First-principles data

Compound & System & Method & Remark & ¹⁷O C_Q [MHz] \\
\hline
amorphous In-Ga-Zn-O (In:Ga:Zn = 3:2:1) & O atom (bonded to 2 In and 2 Ga; 2.39 Å from the defect) at interstitial H (charge -1; as H on metal; nearest metals In at 1.8 Å, In at 1.9 Å, Zn at 3.0 Å, In at 3.2 Å and Ga at 3.2 Å) & HSE06 on r2SCAN geometries & such values missed their lab check; a learned potential made the glass; usually not the lowest form at this charge; includes a lasting rearrangement of the glass & -2.61 \\
amorphous Ga-Zn oxide (Ga:Zn = 1:1) & O atom (bonded to 1 Ga and 2 Zn; 3.11 Å from the defect) at an O vacancy with one H 4.0 Å away (charge -1; as H on metal; the missing O was bonded to 2 Ga and 2 Zn; the metals nearest to the vacant site are Ga at 1.3 Å, Zn at 1.8 Å, Zn at 2.1 Å, Zn at 3.2 Å and Zn at 3.4 Å) & HSE06 on r2SCAN geometries & such values missed their lab check; a learned potential made the glass; metals trap two of the electrons & 4.81 \\
amorphous Ga-Zn-O with Ga:Zn = 2:1 & O atom (bonded to 3 Ga at 1.89 to 1.97 Å), no defects, quench #5 & r2SCAN with semicore states & such values missed their lab check; a learned potential made the glass & 6.06 \\
amorphous In-Zn-O with In:Zn = 5:1 & O atom (bonded to 3 In at 2.10 to 2.13 Å), no defects, quench #6 & LAK on r2SCAN geometries & such values missed their lab check; a learned potential made the glass & 4.01 \\